1. otherwise hydrogen-terminated Si(110) surface, band of the Si-H stretch of SiH bonded to three Si (one mode per cell) at the reacting site before the step SbH3(g) → SbH2* + H* (at two bonded surface atoms (bare Si and bare Si)), 1.3 nm² supercell: PBEsol (remark: not checked against measurements) I$_{IR}$ per cell (E ⊥ surface) 6.1 km/mol
2. amorphous Si$_3$N$_4$ with 4.3 NH$_2$/nm² and 4.3 NH/nm², band of the N-H stretch of NH bonded to two Si (2 modes per cell), 1.2 nm² supercell: PBEsol (remark: not checked against measurements; one small patch, and a learned potential made the glass; rough, from few k-points) in-plane IR intensity per cell (x + y) 5.7 km/mol
3. Ge(100)-(2×1), with one OH and one H on each dimer, and every OH on the same side of the row, band of the bend of OH bonded to Ge (the higher in wavenumber of 2 such; one mode per cell) at the reacting site after the step O-H* + HfCl4 → O-HfCl3* + HCl, 1.3 nm² cell: PBEsol (remark: not checked against measurements; the product may have lower forms; rough, from few k-points) in-plane IR intensity per cell (x + y) 310 km/mol
4. bare monoclinic HfO2(-111), band of the skeletal bend at Hf bonded to three Cl and two O (mixed with the antisymmetric Hf-O stretch of O bonded to four Hf; antisymmetric Hf-O stretch of O bonded to three Hf; the lower in wavenumber of 2 such; one mode per cell) at the reacting site after the step HfCl4 → HfCl3* + Cl*, 1.3 nm² cell: r2SCAN+rVV10 (remark: not checked against measurements; the product may have lower forms; less sure, as it couples to atoms that were held) I$_{IR}$ per cell (E ⊥ surface) 0.8 km/mol
5. alpha-cristobalite SiO$_2$ (101) surface carrying 4.9 × 10¹⁴ single silanols/cm², band of the Hf-Cl stretch of Cl bonded to Hf (one mode per cell) at the reacting site after the step O-HfCl3* + H2O → O-HfCl2(OH)* + HCl (earlier: HfCl4 binds at O-H and loses Cl as HCl), 1.6 nm² supercell: rev-vdW-DF2 (remark: not checked against measurements; the product may have lower forms; less sure, as it couples to atoms that were held) I$_{IR}$ per cell (E ⊥ surface) 34 km/mol
6. Si$_{0.5}$Ge$_{0.5}$(100)-(2×1):H (one H bonded to each dimer atom), band of the rock of CH3 bonded to Si (mixed with the antisymmetric Si-C stretch of CH3 bonded to Si; the 2nd highest in wavenumber of 3 such; 2 modes per cell) at the reacting site after the step Si-H* + SiMe3(NMe2) → Si-SiMe3* + HNMe2, 1.2 nm² supercell: rev-vdW-DF2 (remark: not checked against measurements; one random arrangement of the alloy; the product may have lower forms) I$_{IR}$ per cell (E ⊥ surface) 1.4 km/mol
7. OH-terminated wurtzite ZnO(0001) (5.6 bridging OH nm⁻²), band of the antisymmetric deformation of CH3 bonded to Si (6 modes per cell) at the reacting site after the step O-H* + SiMe3(NMe2) → O-SiMe3* + HNMe2, 1.1 nm² supercell: PBEsol (remark: not checked against measurements; the slab has an unscreened polarization field; the product may have lower forms) I$_{IR}$ per cell (E ⊥ surface) 6.2 km/mol
8. bare Cu(111), band of the umbrella of CH3 bonded to C (one mode per cell) at the reacting site after the step EtSH → SEt* + H* (EtSH dissociates at a bond to H), 0.9 nm² cell: r2SCAN+rVV10 (remark: not checked against measurements; the product may have lower forms) I$_{IR}$ per cell (E ⊥ surface) 0.1 km/mol
9. amorphous Si2N2O with 1.7 NH2, 3.4 OH and 3.4 NH per nm², band of the bend of OH bonded to Si (the highest in wavenumber of 3 such; 2 modes per cell), 1.2 nm² cell: rev-vdW-DF2 (remark: not checked against measurements; one small patch, and a learned potential made the glass) I$_{IR}$ per cell (E ⊥ surface) 150 km/mol
10. (10$\bar{1}$0) surface of AlN with one OH group bonded to each outermost aluminum and one hydrogen atom to each outermost nitrogen, band of the bend of OH bonded to Al (mixed with the Al-O stretch of OH bonded to Al; 6 modes per cell), 0.9 nm² supercell: rev-vdW-DF2 (remark: not checked against measurements) I$_{IR}$ per cell (E ⊥ surface) 120 km/mol
11. fluorinated α-Al2O3(1-102), with 8.2 terminal F and 8.2 bridging F per nm², band of the Al-F stretch of F bonded to Al (the lower in wavenumber of 2 such; 9 modes per cell), 1.2 nm² cell: rev-vdW-DF2 (remark: not checked against measurements) I$_{IR}$ per cell (E ⊥ surface) 0.0 km/mol
12. hydroxylated tetragonal SrTiO3(001), SrO-ended, with 3.3 OH that bridge two Sr and 3.3 lattice OH per nm², band of the bend of OH bonded to two Sr (mixed with the skeletal bend at OH bonded to two Sr and Ti; 5 modes per cell), 1.2 nm² cell: r2SCAN+rVV10 (remark: not checked against measurements; the real surface's full reconstruction is left out) I$_{IR}$ per cell (E ⊥ surface) 0.1 km/mol
13. hydroxylated bixbyite In2O3(111), with 3.4 bridging OH per nm², band of the rock of CH3 bonded to Si (mixed with the antisymmetric Si-C stretch of CH3 bonded to Si; the 2nd highest in wavenumber of 3 such; 2 modes per cell) at the reacting site after the step O-H* + SiMe3(NMe2) → O-SiMe3* + HNMe2, 1.8 nm² cell: PBEsol (remark: not checked against measurements; the product may have lower forms) I$_{IR}$ per cell (E ⊥ surface) 1.6 km/mol
14. bilayer-stepped 4H-SiC(0001) surface covered with adsorbed hydrogen, band of the bend of CH bonded to three Si (4 modes per cell) at the reacting site before the step H* + H* → H2(g) (at two neighbouring atoms of a step's edge (C-H and C-H); with very narrow terraces), 2.6 nm² supercell: r2SCAN+rVV10 (remark: not checked against measurements) I$_{IR}$ per cell (E ⊥ surface) 26 km/mol
15. hydroxylated rutile SnO2(110), with 4.7 terminal OH and 4.7 bridging OH per nm², band of the Sn-O stretch of OH bonded to Sn (mixed with the torsion of OH bonded to Sn; 6 modes per cell), 1.3 nm² cell: rev-vdW-DF2 (remark: not checked against measurements) I$_{IR}$ per cell (E ⊥ surface) 110 km/mol